Calculated properties

Q: What does PBE0-D3(BJ)//ωB97X-D3(BJ) give for the gas-phase dissociative ionization e⁻ + W(CO)4(NCMe) → W(CO)4⁺ + MeCN + 2 e⁻ (NCMe: acetonitrile) (remark: not checked against measurements)?
A: The thermodynamic threshold (T = 0 K) is 9.91 eV.

Task: estimate the r2SCAN+rVV10 on r2SCAN geometries result for the recoil ejection of Zn from the surface of clean wurtzite ZnO(10-10) surface (1.34 nm² slab at 0 K, Zn launched along the outward normal from 0.84 Å below the top atom, 4 bonds to substrate O) (remark: not checked against measurements).
Answer: energy to remove a neutral Zn atom to infinity without relaxation 7.99 eV

Task: estimate the B3LYP-D4/C-PCM result for TS3, Si-Ge scission of Si(OH)3-GeH3 (SiGe cluster) by OH⁻ + N(CH3)4⁺, aqueous (3 further explicit waters, etchant at 1 mol/L, its parts already together, associative path; at this point: H transfer).
Answer: Si(central)–Ge(leaving) bond length 4.119 angstrom and imaginary frequency magnitude 1293 cm⁻¹

Q: What does r2SCAN give for a Zn atom (with a share of the trapped electrons; neighbours O at 2.03, 2.03 and 2.10 Å; nearest metal Ga at 2.49 Å; 1.74 Å from the defect) at an O vacancy holding one H (charge -1; as H on metal; the missing O was bonded to 1 Ga and 2 Zn; nearest metals Ga at 1.6 Å, Zn at 1.7 Å, Zn at 2.3 Å, Zn at 3.1 Å and Zn at 3.2 Å) in non-crystalline In–Ga–Zn oxide with [In]:[Ga]:[Zn] = 1:1:4 (remark: not checked against measurements; a learned potential made the glass; metals trap two of the electrons, and in HSE06 such forms are almost never as stable as charge +1; without the cell's charged background, about 0.2 eV higher per unit of positive charge; with the core hole its sign may differ)?
A: The Zn 1s XPS binding energy shift (initial-state approximation) referenced to the mean of all Zn sites in the defect-free film is 0.50 eV and the Zn 1s binding energy shift in the initial-state approximation, relative to the same atom without the defect is 0.58 eV.